Q: What does HSE06 hybrid DFT give for Li<sub>8</sub>AsCl<sub>5</sub> (No. 12)?
A: The computed min. direct gap is 4.01 eV and the computed energy gap including spin-orbit interaction is 3.94 eV.

Q: What does r2SCAN meta-GGA give for RuAl2Si (R3m)?
A: The magnetic moment is 0.00 μB/atom.

Q: What does r²SCAN+rVV10 give for rock-salt RbF (Fm-3m)?
A: The bulk modulus K is 33 GPa.
In experiments on it, the bulk modulus is 26.2 GPa (NaCl structure, 298 K, adiabatic).

Q: What does r2SCAN meta-GGA give for Sc<sub>2</sub>Co<sub>3</sub>Ni<sub>5</sub> (No. 166)?
A: The maximum local moment m<sub>max</sub> is 1.92 Bohr magnetons, the μ<sub>0M</sub> is 0.56 T, the spin polarization ratio at the Fermi energy (absolute value) is 49 % and the lowest energy among non-FM spin configurations, referenced to FM is 4 meV per magnetic atom.